formula; space group; case; experiment; method; remark; result
Nb3Al8; C2/m, no. 12; -; -; DFT (r2SCAN); -; shortest distance between two atoms 2.696 Å
LaIr4Ge6; I-42m, no. 121; (001) face, 4.5 Å thick; -; r2SCAN+SOC; -; work function 4.89 eV
AsTe2; P-3m1, no. 164; -; -; DFT (PBEsol); -; energy of formation 0.04 eV per atom
CoNi6Cu; P4/mmm, no. 123; -; -; DFT (PBEsol); -; "density of states within about 0.4 eV of the Fermi level 1.256 states/eV per atom; spin polarisation near the Fermi level -62.24 %; largest spin moment on one atom 1.773 μB"
Rb2AgCoCl6; P-3m1; (10-10) surface, 11.8 Å film; -; DFT (PBEsol); -; computed smallest direct gap 0.861 eV
ordered Hg0.4Zn0.3Cd0.3S0.6Te0.4; Cm, no. 8; -; -; DFT (r2SCAN); -; "density 6.192 g/cm³; mean distance to the nearest neighbour 2.514 Å; lattice constant a 35.04 Å; lattice constant b 4.226 Å; lattice constant c 7.396 Å; β of the conventional cell 93.52 °"
Ba3Nb4O12; Im-3m, no. 229; -; -; PBEsol+DMFT; -; "largest lasting moment of a d shell in the paramagnet 0.120 μB; largest instantaneous moment of a d shell 1.420 μB"
Sc3HfCu2; P4/mmm, no. 123; (110) face, 6.8 Å thick; -; vdW-DF; -; computed band gap 0.00 eV
La5NS4; I4/mmm, no. 139; (110) face, 11.5 Å thick; -; DFT (PBEsol); -; surface energy 0.56 J/m²
RbTlLiMnH6; P3m1, no. 156; -; -; MACE-MPA-0 (machine-learned potential); -; energy of formation -0.13 eV per atom
SnZnS2; Cm, no. 8; two-dimensional crystal, 1 monolayer; -; rVV10; doubtful; electron affinity 4.39 eV
zinc-blende MgSe; F-43m, no. 216; -; band gap = 4.0 eV (zincblende); DD-RSH-CAM; -; "computed widest gap near the Fermi level 4.406 eV; computed gap between filled and empty levels 4.406 eV"
NaGeBiTe3; P3m1, no. 156; (11-20) face, 10.8 Å thick; -; DFT (r2SCAN); -; electron affinity 3.92 eV
rock-salt InAs; -; (001) face, 11.3 Å thick; InAs (F-43m): work function = 4.55 eV (300 K, photoelectric emission); DFT (PBEsol); -; work function 4.56 eV
La2YPt2; P4/mbm, no. 127; neutral Y on the La site, calculated in a cell of 30 atoms; -; hybrid DFT (HSE06); -; density of states within about 0.4 eV of the Fermi level 0.797 states/eV per atom
MgAg2Cu; -; (100) thin film, approximately 10 Å in thickness, {110}-oriented in the parent tetragonal frame, gold in place of the outermost silver; -; DFT-LDA; -; density of states within about 0.2 eV of the Fermi level 0.350 states/eV per atom